Calculated properties

| Compound | System | Theory | Remark | Xe projectile depth at deepest penetration (from the topmost host atom, positive downward) [Å] | Smallest projectile–Pt internuclear distance during the collision [Å] | Maximum recoil energy E_r,max of Pt slab atoms [eV] |
|---|---|---|---|---|---|---|
| pristine platinum (111) surface | one impact of a neutral 6.8 eV Xe atom, incident at 30° from the normal, on a line that passes 1.24 Å from Pt at the top and 1.32 Å from Pt at the top, slab at 0 K | r2SCAN molecular dynamics | one trajectory, not a mean | -1.95 | 2.11 | 2.19 |